Relaxed structures from a DFT study of SiH2(NHtBu)2 adsorbed on bare wurtzite ZnO(10-10)

They can include metastable forms and reference structures, such as a clean host or a free molecule. Learned potentials proposed many of the starting structures, and made any amorphous part.

A slab (C8H22N2O88SiZn88), relaxed in r2SCAN+rVV10 with the first 88 atoms held:
209
Lattice="14.2002 0 0 -4.99 12.9838 0 0 0 33" pbc="T T F"
O 3.46 1.016 5
O 9.461 2.196 5
O 1.262 3.377 5
O 7.263 4.557 5
O -0.936 5.737 5
O 5.065 6.918 5
O 11.066 8.098 5
O 2.867 9.278 5
O 8.868 10.459 5
O 0.668 11.639 5
O 6.67 12.819 5
Zn 12.986 1.065 5.344
Zn 4.787 2.246 5.344
Zn 10.788 3.426 5.344
Zn 2.588 4.606 5.344
Zn 8.589 5.787 5.344
Zn 0.39 6.967 5.344
Zn 6.391 8.148 5.344
Zn -1.808 9.328 5.344
Zn 4.193 10.508 5.344
Zn -4.006 11.688 5.344
Zn 1.995 12.869 5.344
Zn 10.117 0.603 5.815
Zn 1.917 1.783 5.815
Zn 7.918 2.964 5.815
Zn -0.281 4.144 5.815
Zn 5.72 5.324 5.815
Zn -2.479 6.505 5.815
Zn 3.522 7.685 5.815
Zn 9.523 8.865 5.815
Zn 1.324 10.046 5.815
Zn 7.325 11.226 5.815
Zn -0.875 12.406 5.815
O 0.483 0.443 5.964
O 6.484 1.623 5.964
O 12.485 2.803 5.964
O 4.286 3.984 5.964
O 10.287 5.164 5.964
O 2.088 6.344 5.964
O 8.089 7.525 5.964
O -0.11 8.705 5.964
O 5.891 9.885 5.964
O -2.308 11.066 5.964
O 3.693 12.246 5.964
O 10.58 1.04 7.765
O 2.381 2.22 7.765
O 8.382 3.401 7.765
O 0.182 4.581 7.765
O 6.184 5.761 7.765
O -2.016 6.942 7.765
O 3.985 8.122 7.765
O 9.986 9.303 7.765
O 1.787 10.483 7.765
O 7.788 11.663 7.765
O -0.411 12.844 7.765
Zn 0.013 0.011 7.878
Zn 6.014 1.191 7.878
Zn 12.015 2.372 7.878
Zn 3.816 3.552 7.878
Zn 9.817 4.732 7.878
Zn 1.617 5.912 7.878
Zn 7.619 7.093 7.878
Zn -0.581 8.273 7.878
Zn 5.42 9.454 7.878
Zn -2.779 10.634 7.878
Zn 3.222 11.814 7.878
Zn 3.03 0.621 8.675
Zn 9.03 1.801 8.675
Zn 0.831 2.982 8.675
Zn 6.832 4.162 8.675
Zn -1.367 5.343 8.675
Zn 4.634 6.523 8.675
Zn 10.635 7.703 8.675
Zn 2.436 8.883 8.675
Zn 8.437 10.064 8.675
Zn 0.238 11.244 8.675
Zn 6.239 12.425 8.675
O 7.588 0.453 8.758
O -0.611 1.634 8.758
O 5.39 2.814 8.758
O 11.391 3.994 8.758
O 3.191 5.175 8.758
O 9.192 6.355 8.758
O 0.993 7.535 8.758
O 6.994 8.716 8.758
O -1.205 9.896 8.758
O 4.796 11.076 8.758
O -3.403 12.257 8.758
O -3.107 8.117 10.548
O 0.7 11.681 10.545
Zn 7.136 0.036 10.637
O 3.492 1.034 10.569
Zn 13.15 1.205 10.648
O 9.494 2.218 10.559
Zn 4.923 2.398 10.638
O 1.287 3.403 10.569
Zn 10.949 3.561 10.64
O 7.284 4.584 10.557
Zn 2.727 4.759 10.647
O -0.93 5.776 10.569
Zn 8.737 5.926 10.639
O 5.078 6.949 10.561
Zn 0.517 7.111 10.637
Zn 6.527 8.294 10.638
O 2.872 9.315 10.565
Zn -1.679 9.456 10.619
O 8.906 10.47 10.56
Zn 4.333 10.644 10.637
Zn -3.862 11.822 10.634
O 6.711 12.845 10.558
Zn 10.127 0.598 11.434
Zn 7.929 2.974 11.438
Zn -0.288 4.16 11.448
Zn 5.72 5.333 11.443
Zn 3.502 7.688 11.432
Zn 7.336 11.218 11.433
O 6.484 1.641 11.538
Zn 1.922 1.779 11.45
O 10.283 5.152 11.531
Zn 11.686 6.517 11.494
O 8.068 7.522 11.53
Zn 9.525 8.826 11.463
Zn 1.3 10.076 11.458
O -2.291 11.065 11.544
O 3.696 12.254 11.542
Zn -0.851 12.4 11.469
O 0.496 0.434 11.566
O 12.497 2.802 11.558
O 4.28 3.998 11.558
O 2.065 6.358 11.563
O -0.128 8.727 11.56
O 5.887 9.898 11.553
O 3.983 8.122 13.345
O 9.994 9.297 13.321
O 1.743 10.494 13.346
O 10.582 1.025 13.354
O 2.386 2.21 13.373
O 8.396 3.41 13.353
O 0.18 4.594 13.37
O 6.207 5.768 13.355
O -2.027 6.96 13.368
Zn -0.569 8.242 13.434
Zn -2.831 10.664 13.402
O 7.792 11.655 13.355
O -0.407 12.795 13.37
Zn 0.03 0.001 13.517
Zn 5.996 1.201 13.453
Zn 12.022 2.368 13.505
Zn 3.81 3.568 13.505
Zn 9.842 4.775 13.486
Zn 1.611 5.941 13.522
Zn 7.682 7.1 13.488
Zn 5.431 9.451 13.498
Zn 3.221 11.803 13.467
Zn 8.879 1.661 13.943
Zn 2.297 8.772 13.945
Zn 8.3 9.894 13.93
Zn 2.908 0.484 14.015
Zn 0.678 2.849 13.964
Zn 6.688 4.019 13.954
Zn -1.532 5.227 13.981
Zn 4.507 6.387 13.958
Zn 6.087 12.264 13.96
O 7.544 0.425 14.276
O 13.571 1.599 14.321
O 5.36 2.786 14.311
O 11.366 3.961 14.315
O 3.165 5.171 14.319
O 9.247 6.387 14.255
O 0.961 7.556 14.338
O 6.968 8.679 14.317
O 4.751 11.042 14.318
O -3.406 12.216 14.345
Zn 10.616 7.694 14.401
O -1.297 9.847 14.412
Zn 0.3 11.309 14.378
H 4.843 0.645 15.991
N -3.055 8.628 16.098
Si -1.427 9.718 16.096
H 10.427 9.353 16.159
H 11.224 5.859 16.271
N 0.198 10.87 16.284
H 2.118 12.764 16.413
H 9.037 6.974 16.474
H 0.959 10.222 16.487
H -0.645 8.605 16.691
H -1.594 12.827 16.691
H -2.206 10.793 16.759
C 4.426 0.158 16.881
H -1.484 6.616 16.904
C 11.656 6.434 17.099
C 10.896 7.745 17.295
C 0.308 11.959 17.303
C 9.397 7.459 17.385
C 1.766 12.408 17.385
H 8.836 8.386 17.535
H 4.407 0.915 17.668
H 2.404 11.579 17.707
H 11.578 5.812 17.993
H 6.865 0.232 18.112
H 9.19 6.803 18.233
C -2.862 8.434 18.593
H -1.784 8.596 18.626
H -3.362 9.398 18.707
H -1.192 11.169 18.681
C -0.134 11.433 18.674
H 0.445 10.546 18.945
H 11.07 7.812 19.45
H 0.033 12.19 19.442

A slab (C8H22N2O88SiZn88), relaxed in r2SCAN+rVV10 with the first 88 atoms held:
209
Lattice="14.2002 0 0 -4.99 12.9838 0 0 0 33" pbc="T T F"
O 3.46 1.016 5
O 9.461 2.196 5
O 1.262 3.377 5
O 7.263 4.557 5
O -0.936 5.737 5
O 5.065 6.918 5
O 11.066 8.098 5
O 2.867 9.278 5
O 8.868 10.459 5
O 0.668 11.639 5
O 6.67 12.819 5
Zn 12.986 1.065 5.344
Zn 4.787 2.246 5.344
Zn 10.788 3.426 5.344
Zn 2.588 4.606 5.344
Zn 8.589 5.787 5.344
Zn 0.39 6.967 5.344
Zn 6.391 8.148 5.344
Zn -1.808 9.328 5.344
Zn 4.193 10.508 5.344
Zn -4.006 11.688 5.344
Zn 1.995 12.869 5.344
Zn 10.117 0.603 5.815
Zn 1.917 1.783 5.815
Zn 7.918 2.964 5.815
Zn -0.281 4.144 5.815
Zn 5.72 5.324 5.815
Zn -2.479 6.505 5.815
Zn 3.522 7.685 5.815
Zn 9.523 8.865 5.815
Zn 1.324 10.046 5.815
Zn 7.325 11.226 5.815
Zn -0.875 12.406 5.815
O 0.483 0.443 5.964
O 6.484 1.623 5.964
O 12.485 2.803 5.964
O 4.286 3.984 5.964
O 10.287 5.164 5.964
O 2.088 6.344 5.964
O 8.089 7.525 5.964
O -0.11 8.705 5.964
O 5.891 9.885 5.964
O -2.308 11.066 5.964
O 3.693 12.246 5.964
O 10.58 1.04 7.765
O 2.381 2.22 7.765
O 8.382 3.401 7.765
O 0.182 4.581 7.765
O 6.184 5.761 7.765
O -2.016 6.942 7.765
O 3.985 8.122 7.765
O 9.986 9.303 7.765
O 1.787 10.483 7.765
O 7.788 11.663 7.765
O -0.411 12.844 7.765
Zn 0.013 0.011 7.878
Zn 6.014 1.191 7.878
Zn 12.015 2.372 7.878
Zn 3.816 3.552 7.878
Zn 9.817 4.732 7.878
Zn 1.617 5.912 7.878
Zn 7.619 7.093 7.878
Zn -0.581 8.273 7.878
Zn 5.42 9.454 7.878
Zn -2.779 10.634 7.878
Zn 3.222 11.814 7.878
Zn 3.03 0.621 8.675
Zn 9.03 1.801 8.675
Zn 0.831 2.982 8.675
Zn 6.832 4.162 8.675
Zn -1.367 5.343 8.675
Zn 4.634 6.523 8.675
Zn 10.635 7.703 8.675
Zn 2.436 8.883 8.675
Zn 8.437 10.064 8.675
Zn 0.238 11.244 8.675
Zn 6.239 12.425 8.675
O 7.588 0.453 8.758
O -0.611 1.634 8.758
O 5.39 2.814 8.758
O 11.391 3.994 8.758
O 3.191 5.175 8.758
O 9.192 6.355 8.758
O 0.993 7.535 8.758
O 6.994 8.716 8.758
O -1.205 9.896 8.758
O 4.796 11.076 8.758
O -3.403 12.257 8.758
O 2.894 9.297 10.548
O 6.7 12.863 10.545
Zn 7.129 0.019 10.635
O 3.501 1.042 10.558
Zn 13.137 1.217 10.636
O 9.494 2.213 10.57
Zn 4.951 2.386 10.648
O 1.294 3.4 10.559
Zn 10.924 3.578 10.638
O 7.287 4.584 10.569
Zn 2.749 4.742 10.64
O -0.916 5.763 10.558
Zn 8.727 5.94 10.647
O 5.069 6.957 10.57
Zn 0.538 7.105 10.638
O -3.122 8.128 10.56
Zn 6.517 8.292 10.636
Zn -1.673 9.475 10.637
O 8.875 10.495 10.564
Zn 4.321 10.637 10.619
O 0.706 11.653 10.558
Zn -3.866 11.826 10.637
Zn 1.928 1.78 11.435
Zn 7.922 2.959 11.449
Zn -0.271 4.153 11.439
Zn 5.712 5.342 11.447
Zn -2.479 6.513 11.443
Zn 9.502 8.868 11.431
Zn -0.863 12.4 11.433
O 0.487 0.452 11.542
Zn 10.142 0.597 11.473
O 12.483 2.82 11.542
O 2.084 6.333 11.534
Zn 3.486 7.699 11.497
O -0.133 8.701 11.528
Zn 1.323 10.006 11.456
Zn 7.301 11.256 11.452
O 3.712 12.247 11.544
O 6.497 1.614 11.567
O 4.297 3.983 11.559
O 10.28 5.178 11.557
O 8.065 7.538 11.563
O 5.872 9.907 11.559
O -2.312 11.079 11.552
O 9.987 9.3 13.343
O 1.79 10.482 13.31
O 7.747 11.674 13.338
O 10.584 0.987 13.379
O 2.382 2.207 13.355
O 8.386 3.389 13.372
O 0.197 4.591 13.354
O 6.179 5.777 13.369
O -1.992 6.948 13.355
O 3.972 8.142 13.373
Zn 5.432 9.423 13.433
Zn 3.17 11.843 13.4
O -0.409 12.836 13.355
Zn 0.011 0.001 13.465
Zn 6.03 1.181 13.519
Zn 11.996 2.38 13.458
Zn 3.822 3.55 13.506
Zn 9.81 4.748 13.504
Zn 1.641 5.958 13.488
Zn 7.61 7.124 13.523
Zn -0.518 8.281 13.487
Zn -2.769 10.633 13.497
Zn 0.68 2.843 13.946
Zn 8.301 9.955 13.941
Zn 0.098 11.075 13.928
Zn 2.876 0.462 13.96
Zn 8.906 1.662 14.011
Zn 6.679 4.032 13.963
Zn -1.512 5.198 13.955
Zn 4.465 6.408 13.98
Zn 10.508 7.566 13.958
O 7.583 0.41 14.347
O 13.546 1.606 14.28
O 5.372 2.781 14.32
O 11.359 3.967 14.311
O 3.165 5.142 14.318
O 9.165 6.351 14.318
O 1.048 7.571 14.257
O 6.964 8.741 14.338
O -1.233 9.859 14.316
O -3.449 12.223 14.317
Zn 2.412 8.886 14.397
O 4.7 11.025 14.412
Zn 6.302 12.479 14.376
H 10.997 1.759 16.046
N 2.91 9.863 16.078
H 2.219 10.616 16.09
Si 4.573 10.89 16.098
H 2.873 7.109 16.297
N 6.242 11.978 16.269
H 13.238 0.8 16.404
H 0.719 8.309 16.438
H 6.98 11.292 16.427
H 5.308 9.746 16.694
H 9.541 1.017 16.781
H 3.843 11.985 16.784
C 10.591 1.278 16.944
H 4.366 7.801 16.991
C 3.291 7.673 17.139
C 11.416 0.046 17.315
C 1.076 8.81 17.342
C 2.589 9.022 17.288
C 12.896 0.422 17.371
H 0.556 9.768 17.441
H 8.513 12.538 17.644
H 10.633 2.018 17.745
H 3.142 7.068 18.035
H 13.065 1.197 18.124
H 0.811 8.197 18.206
C 3.032 9.713 18.583
H 4.116 9.826 18.638
H 2.576 10.701 18.67
H 4.924 12.269 18.706
C 5.992 12.487 18.682
H 6.537 11.569 18.916
H 2.716 9.12 19.443
H 11.198 0.232 19.465

A slab (C8H22N2O88SiZn88), relaxed in r2SCAN+rVV10 with the first 88 atoms held:
209
Lattice="14.2002 0 0 -4.99 12.9838 0 0 0 33" pbc="T T F"
O 3.46 1.016 5
O 9.461 2.196 5
O 1.262 3.377 5
O 7.263 4.557 5
O -0.936 5.737 5
O 5.065 6.918 5
O 11.066 8.098 5
O 2.867 9.278 5
O 8.868 10.459 5
O 0.668 11.639 5
O 6.67 12.819 5
Zn 12.986 1.065 5.344
Zn 4.787 2.246 5.344
Zn 10.788 3.426 5.344
Zn 2.588 4.606 5.344
Zn 8.589 5.787 5.344
Zn 0.39 6.967 5.344
Zn 6.391 8.148 5.344
Zn -1.808 9.328 5.344
Zn 4.193 10.508 5.344
Zn -4.006 11.688 5.344
Zn 1.995 12.869 5.344
Zn 10.117 0.603 5.815
Zn 1.917 1.783 5.815
Zn 7.918 2.964 5.815
Zn -0.281 4.144 5.815
Zn 5.72 5.324 5.815
Zn -2.479 6.505 5.815
Zn 3.522 7.685 5.815
Zn 9.523 8.865 5.815
Zn 1.324 10.046 5.815
Zn 7.325 11.226 5.815
Zn -0.875 12.406 5.815
O 0.483 0.443 5.964
O 6.484 1.623 5.964
O 12.485 2.803 5.964
O 4.286 3.984 5.964
O 10.287 5.164 5.964
O 2.088 6.344 5.964
O 8.089 7.525 5.964
O -0.11 8.705 5.964
O 5.891 9.885 5.964
O -2.308 11.066 5.964
O 3.693 12.246 5.964
O 10.58 1.04 7.765
O 2.381 2.22 7.765
O 8.382 3.401 7.765
O 0.182 4.581 7.765
O 6.184 5.761 7.765
O -2.016 6.942 7.765
O 3.985 8.122 7.765
O 9.986 9.303 7.765
O 1.787 10.483 7.765
O 7.788 11.663 7.765
O -0.411 12.844 7.765
Zn 0.013 0.011 7.878
Zn 6.014 1.191 7.878
Zn 12.015 2.372 7.878
Zn 3.816 3.552 7.878
Zn 9.817 4.732 7.878
Zn 1.617 5.912 7.878
Zn 7.619 7.093 7.878
Zn -0.581 8.273 7.878
Zn 5.42 9.454 7.878
Zn -2.779 10.634 7.878
Zn 3.222 11.814 7.878
Zn 3.03 0.621 8.675
Zn 9.03 1.801 8.675
Zn 0.831 2.982 8.675
Zn 6.832 4.162 8.675
Zn -1.367 5.343 8.675
Zn 4.634 6.523 8.675
Zn 10.635 7.703 8.675
Zn 2.436 8.883 8.675
Zn 8.437 10.064 8.675
Zn 0.238 11.244 8.675
Zn 6.239 12.425 8.675
O 7.588 0.453 8.758
O -0.611 1.634 8.758
O 5.39 2.814 8.758
O 11.391 3.994 8.758
O 3.191 5.175 8.758
O 9.192 6.355 8.758
O 0.993 7.535 8.758
O 6.994 8.716 8.758
O -1.205 9.896 8.758
O 4.796 11.076 8.758
O -3.403 12.257 8.758
Zn 7.129 0.03 10.642
O 3.484 1.04 10.557
Zn 13.112 1.217 10.638
O 9.453 2.248 10.559
Zn 4.944 2.378 10.64
O 1.282 3.412 10.559
Zn 10.9 3.567 10.627
O 7.313 4.548 10.559
Zn 2.739 4.751 10.641
O -0.914 5.782 10.557
Zn 8.728 5.902 10.627
O 5.112 6.913 10.565
Zn 0.538 7.123 10.641
O -3.099 8.137 10.557
Zn 6.541 8.269 10.637
O 2.9 9.296 10.558
Zn -1.654 9.49 10.645
O 8.898 10.499 10.558
Zn 4.346 10.646 10.642
O 0.694 11.659 10.558
Zn -3.856 11.849 10.645
O 6.668 12.869 10.564
Zn 1.919 1.79 11.431
Zn -0.288 4.159 11.425
Zn -2.48 6.52 11.44
Zn 3.534 7.667 11.421
Zn 9.528 8.877 11.426
Zn 1.332 10.046 11.441
Zn 7.311 11.242 11.414
O 0.471 0.467 11.547
Zn 10.062 0.635 11.457
O 12.469 2.836 11.541
O 4.276 3.974 11.538
Zn 5.747 5.268 11.457
O 2.082 6.352 11.547
O 8.114 7.521 11.542
O 5.906 9.879 11.542
O 3.684 12.236 11.542
Zn -0.86 12.419 11.454
O 6.471 1.61 11.561
Zn 7.903 2.951 11.562
O 10.291 5.178 11.574
O -0.114 8.716 11.563
O -2.309 11.086 11.561
O 10.534 1.07 13.332
O 2.389 2.223 13.344
O 0.149 4.595 13.349
O 6.209 5.703 13.333
O 3.995 8.105 13.338
O 7.793 11.678 13.332
Zn 11.979 2.384 13.44
O 8.349 3.365 13.436
O -2.036 6.938 13.37
Zn 7.616 7.055 13.438
O 9.993 9.293 13.353
O 1.802 10.481 13.351
O -0.38 12.864 13.361
Zn 0.013 0.043 13.492
Zn 6.08 1.24 13.528
Zn 3.866 3.545 13.486
Zn 9.769 4.694 13.453
Zn 1.612 5.919 13.49
Zn -0.587 8.284 13.508
Zn 5.433 9.442 13.484
Zn -2.776 10.651 13.505
Zn 3.234 11.85 13.493
Zn 0.699 2.858 13.933
Zn 4.502 6.349 13.905
Zn 2.295 8.734 13.943
Zn 8.282 9.938 13.922
Zn 6.076 12.31 13.901
Zn 2.905 0.484 13.957
Zn -1.548 5.192 13.971
Zn 10.456 7.55 13.968
Zn 0.107 11.118 13.96
O 13.543 1.655 14.291
O 3.152 5.135 14.285
O 0.961 7.513 14.318
O 6.999 8.666 14.288
O -1.227 9.889 14.321
O 4.783 11.038 14.288
O -3.435 12.255 14.313
O 7.585 0.424 14.355
Zn 8.961 1.711 14.367
O 5.37 2.798 14.356
O 11.324 3.965 14.383
Zn 6.741 4.089 14.367
O 9.151 6.299 14.38
H 11.933 1.067 15.68
H 6.297 7.099 15.678
H 10.306 3.189 15.761
H 8.306 5.333 15.762
H 5.023 5.819 15.949
H 5.58 12.867 15.95
N 9.64 2.524 16.202
N 7.597 4.713 16.202
C 11.256 0.609 16.407
C 5.795 6.455 16.405
Si 8.258 3.283 17.009
H 11.875 0.052 17.113
H 7.183 2.28 17.071
H 5.28 7.11 17.111
C 10.439 1.646 17.169
C 6.774 5.57 17.168
H 12.089 3.034 17.267
H 8.269 7.124 17.265
H 8.772 0.298 17.505
H 5.317 3.998 17.505
C 11.396 2.542 17.953
C 7.732 6.465 17.952
C 9.493 0.873 18.091
C 5.939 4.679 18.09
H 8.682 3.678 18.371
H 10.863 3.306 18.52
H 8.459 5.882 18.518
H 10.082 0.173 18.685
H 11.981 1.943 18.654
H 5.28 5.314 18.683
H 7.174 7.088 18.653
H 8.954 1.512 18.792
H 6.54 4.098 18.791

A slab (C8H22N2O88SiZn88), relaxed in r2SCAN+rVV10 with the first 88 atoms held:
209
Lattice="14.2002 0 0 -4.99 12.9838 0 0 0 33" pbc="T T F"
O 3.46 1.016 5
O 9.461 2.196 5
O 1.262 3.377 5
O 7.263 4.557 5
O -0.936 5.737 5
O 5.065 6.918 5
O 11.066 8.098 5
O 2.867 9.278 5
O 8.868 10.459 5
O 0.668 11.639 5
O 6.67 12.819 5
Zn 12.986 1.065 5.344
Zn 4.787 2.246 5.344
Zn 10.788 3.426 5.344
Zn 2.588 4.606 5.344
Zn 8.589 5.787 5.344
Zn 0.39 6.967 5.344
Zn 6.391 8.148 5.344
Zn -1.808 9.328 5.344
Zn 4.193 10.508 5.344
Zn -4.006 11.688 5.344
Zn 1.995 12.869 5.344
Zn 10.117 0.603 5.815
Zn 1.917 1.783 5.815
Zn 7.918 2.964 5.815
Zn -0.281 4.144 5.815
Zn 5.72 5.324 5.815
Zn -2.479 6.505 5.815
Zn 3.522 7.685 5.815
Zn 9.523 8.865 5.815
Zn 1.324 10.046 5.815
Zn 7.325 11.226 5.815
Zn -0.875 12.406 5.815
O 0.483 0.443 5.964
O 6.484 1.623 5.964
O 12.485 2.803 5.964
O 4.286 3.984 5.964
O 10.287 5.164 5.964
O 2.088 6.344 5.964
O 8.089 7.525 5.964
O -0.11 8.705 5.964
O 5.891 9.885 5.964
O -2.308 11.066 5.964
O 3.693 12.246 5.964
O 10.58 1.04 7.765
O 2.381 2.22 7.765
O 8.382 3.401 7.765
O 0.182 4.581 7.765
O 6.184 5.761 7.765
O -2.016 6.942 7.765
O 3.985 8.122 7.765
O 9.986 9.303 7.765
O 1.787 10.483 7.765
O 7.788 11.663 7.765
O -0.411 12.844 7.765
Zn 0.013 0.011 7.878
Zn 6.014 1.191 7.878
Zn 12.015 2.372 7.878
Zn 3.816 3.552 7.878
Zn 9.817 4.732 7.878
Zn 1.617 5.912 7.878
Zn 7.619 7.093 7.878
Zn -0.581 8.273 7.878
Zn 5.42 9.454 7.878
Zn -2.779 10.634 7.878
Zn 3.222 11.814 7.878
Zn 3.03 0.621 8.675
Zn 9.03 1.801 8.675
Zn 0.831 2.982 8.675
Zn 6.832 4.162 8.675
Zn -1.367 5.343 8.675
Zn 4.634 6.523 8.675
Zn 10.635 7.703 8.675
Zn 2.436 8.883 8.675
Zn 8.437 10.064 8.675
Zn 0.238 11.244 8.675
Zn 6.239 12.425 8.675
O 7.588 0.453 8.758
O -0.611 1.634 8.758
O 5.39 2.814 8.758
O 11.391 3.994 8.758
O 3.191 5.175 8.758
O 9.192 6.355 8.758
O 0.993 7.535 8.758
O 6.994 8.716 8.758
O -1.205 9.896 8.758
O 4.796 11.076 8.758
O -3.403 12.257 8.758
O 1.295 3.418 10.539
Zn 7.12 0.025 10.638
O 3.465 1.048 10.561
Zn 13.119 1.189 10.611
O 9.5 2.203 10.568
Zn 4.921 2.38 10.639
Zn 10.928 3.563 10.627
O 7.301 4.582 10.557
Zn 2.741 4.755 10.641
O -0.898 5.741 10.575
Zn 8.742 5.931 10.641
O 5.094 6.944 10.56
Zn 0.527 7.111 10.639
O -3.102 8.121 10.566
Zn 6.547 8.285 10.641
O 2.885 9.305 10.56
Zn -1.668 9.483 10.647
O 8.877 10.499 10.568
Zn 4.337 10.646 10.637
O 0.676 11.669 10.566
Zn -3.873 11.835 10.637
O 6.69 12.844 10.552
Zn 7.917 2.95 11.426
Zn 5.724 5.32 11.434
Zn -2.466 6.495 11.447
Zn 3.52 7.686 11.439
Zn 9.522 8.879 11.437
Zn 1.319 10.051 11.445
Zn -0.895 12.419 11.45
Zn 10.118 0.564 11.477
Zn 1.895 1.817 11.459
O 12.509 2.806 11.521
O 4.291 3.989 11.544
Zn -0.233 4.134 11.498
O 10.294 5.163 11.548
O 5.888 9.883 11.531
Zn 7.295 11.242 11.485
O 3.674 12.243 11.538
O 0.462 0.462 11.56
O 6.476 1.625 11.552
O 2.079 6.353 11.551
O 8.101 7.53 11.555
O -0.119 8.714 11.556
O -2.329 11.081 11.566
O 2.325 2.224 13.326
O 8.378 3.398 13.344
O 6.196 5.757 13.348
O 3.996 8.138 13.349
Zn 0.041 -0.001 13.434
O 10.604 1.032 13.355
Zn 11.985 2.41 13.353
O 0.197 4.477 13.407
O -2.009 6.912 13.372
O 9.996 9.313 13.356
O 1.8 10.483 13.36
O 7.782 11.699 13.36
O -0.434 12.842 13.37
Zn 6.016 1.178 13.5
Zn 3.801 3.528 13.48
Zn 9.805 4.748 13.478
Zn 1.593 5.896 13.484
Zn 7.629 7.1 13.504
Zn -0.592 8.283 13.5
Zn 5.44 9.496 13.478
Zn -2.782 10.673 13.523
Zn 3.271 11.814 13.492
Zn 8.891 1.646 13.919
Zn 4.488 6.388 13.936
Zn 2.281 8.726 13.95
Zn 2.871 0.532 13.998
Zn 6.667 4.006 13.951
Zn -1.453 5.199 14.034
Zn 10.493 7.572 13.959
Zn 8.291 9.957 13.95
Zn 0.099 11.104 13.965
O 7.57 0.422 14.311
O 5.348 2.773 14.308
O 11.361 3.963 14.28
O 3.167 5.151 14.268
O 9.177 6.333 14.33
O 0.952 7.497 14.306
O 6.977 8.701 14.299
O -1.239 9.881 14.321
O 4.835 11.1 14.274
O -3.448 12.269 14.36
Zn 6.211 12.39 14.37
O 13.463 1.565 14.458
Zn 1.026 3.101 14.546
H 11.823 3.31 15.944
H 1.374 3.022 16.037
Si 13.116 1.441 16.072
H 7.399 10.427 16.088
N 11.781 0.198 16.188
H 10.965 0.768 16.42
H -0.059 5.007 16.415
H -1.768 5.578 16.383
H 5.086 11.14 16.497
H 8.791 11.474 16.538
N 12.445 2.887 16.647
H 0.056 0.906 16.824
C 7.839 11.051 16.875
C -0.958 5.179 17.012
C 6.85 12.137 17.29
C 5.451 11.547 17.444
C -1.425 3.877 17.683
H -0.727 5.954 17.746
H 8.044 10.387 17.717
H 10.707 4.516 17.833
H 4.748 12.312 17.788
H 0.584 3.15 18.046
H 5.467 10.75 18.189
C 11.507 4.167 18.491
H 13.301 0.105 18.614
C -0.331 3.352 18.604
C 7.271 12.766 18.621
H 11.631 0.643 18.857
H 11.163 3.262 18.995
H -0.655 2.436 19.101
H 11.689 4.936 19.246
H -0.109 4.092 19.374
H 7.153 12.033 19.421
